We ran DFT (PBE) on orthorhombic Al1 Nb1 O4 (Cmmm) and found that its hole mass (harmonic mean over directions) is 1.667 m_e.

When InAlO3 (R3m) is calculated with DFT (r2SCAN) (remark: doubtful), the hole mass (harmonic mean over directions) is 1.504 m_e.

When cubic Ca1 Se4 Y2 (Fd-3m) is calculated with r2SCAN+rVV10, the hole mass (harmonic mean over directions) is 0.740 m_e.

We ran DFT (r2SCAN) on orthorhombic Bi3 Ca8 O2 Sb1 (Amm2) and found that its hole mass (harmonic mean over directions) is 0.242 m_e and its energy of mixing from Ca4Sb2O and Ca4Bi2O in the I4/mmm structure is 0.170 meV/atom.

When a sheet of Hf2SSe3 (Pm) (3 layers) is calculated with r2SCAN+rVV10, the hole mass (harmonic mean over directions) is 0.210 m_e.

We ran TPSS on rhombohedral Hf3 O14 Sn1 Y4 (R-3m) and found that its hole mass (harmonic mean over directions) is 1.105 m_e.

We ran PBE+D3(BJ) on a 2D sheet of monoclinic ordered W0.5Mo0.5S1.5Se0.5 (Cm) (2-layer stack) and found that its hole mass (harmonic mean over directions) is 1.077 m_e.

When a 2D sheet of Hf1 S4 Se4 Sn3 is calculated with DFT (PBEsol), the hole mass (harmonic mean over directions) is 0.410 m_e and the energy of mixing from HfSSe and SnSSe as such sheets is 41.15 meV/atom.

We ran DFT-LDA on a sheet of 2H-MoTe2 (P63/mmc) (3 layers) and found that its hole mass (harmonic mean over directions) is 2.247 m_e.

When CdMg3Zn2O6 (P1) is calculated with PBE+D3, the hole mass (harmonic mean over directions) is 0.940 m_e.

When rhombohedral Al2 Ga1 O6 Sc1 (R3) is calculated with r2SCAN+rVV10 (remark: doubtful), the hole mass (harmonic mean over directions) is 4.375 m_e.

We ran DFT (PBEsol) on cubic ordered Ba0.5Sr0.5TiO3 (Fm-3m) (remark: doubtful) and found that its hole mass (harmonic mean over directions) is 1.125 m_e.

When a 2D sheet of hexagonal B1 N1 (P-6m2) (2-layer stack) is calculated with rev-vdW-DF2, the hole mass (harmonic mean over directions) is 1.311 m_e.

We ran DFT-LDA on monoclinic ordered Al0.4In0.4Ga0.2P0.6As0.4 (Pm) and found that its hole mass (harmonic mean over directions) is 0.213 m_e.

We ran rev-vdW-DF2 on PbCd2Zn3Se6 (Cm) (remark: doubtful) and found that its hole mass (harmonic mean over directions) is 1.214 m_e.

When rhombohedral Al1 O3 Sc1 (R-3) is calculated with DFT (PBE), the hole mass (harmonic mean over directions) is 2.071 m_e, the shear modulus (Hill average) is 96.38 GPa, the Young's modulus (Hill average) is 248.7 GPa, the elastic constant C11 is 350.6 GPa and the elastic constant C12 is 158.6 GPa. Measurements on Al1 O3 Sc1 (perovskite, Pnma) find a shear modulus of 140 GPa (isotropic aggregate).

We ran DFT (r2SCAN) on a sheet of HfSn2S6 (C2/m) (1 layer) and found that its hole mass (harmonic mean over directions) is 0.396 m_e.

When trigonal ordered Si1.5Sn0.5C (P321) is calculated with DFT (r2SCAN), the hole mass (harmonic mean over directions) is 0.316 m_e, the highest zone-centre vibration of the computed cell is 839.3 cm⁻¹ and the energy of mixing from SiSn and SiC in the P-6m2 structure is 239.6 meV/atom.

We ran r2SCAN+rVV10 on a 2D sheet of monoclinic Hf1 S1 Se1 (C2/m) (3-layer stack) and found that its hole mass (harmonic mean over directions) is 0.226 m_e.

When Al6P2Sb3As (Cm) is calculated with DFT (PBE) (remark: doubtful), the hole mass (harmonic mean over directions) is 0.334 m_e.

We ran r2SCAN+D3(BJ) on a 2D sheet of orthorhombic ordered W0.5Mo0.5S2 (Pmmn) (2-layer stack) and found that its hole mass (harmonic mean over directions) is 0.989 m_e.

We ran DFT (PBEsol) on rhombohedral ordered Mg3As1.5P0.5 (R-3m) and found that its hole mass (harmonic mean over directions) is 0.477 m_e, its shear modulus (Hill average) is 34.58 GPa, its Young's modulus (Hill average) is 85.48 GPa, its highest zone-centre vibration of the computed cell is 364.9 cm⁻¹, its Poisson's ratio (Hill average) is 0.236 and its longitudinal speed of sound in a polycrystal is 5.860 km/s.

We ran DFT (PBEsol) on triclinic Nb5 O15 Ta1 (P1) and found that its hole mass (harmonic mean over directions) is 2.025 m_e and its energy of mixing from Ta2O5 and Nb2O5 in the Cm structure is -1.862 meV/atom.

When Se1 Zn1 is calculated with mBJ, the hole mass (harmonic mean over directions) is 0.398 m_e. Measurements on Se1 Zn1 (F-43m) find a hole mass of 0.6 m_e (zincblende, 300 K).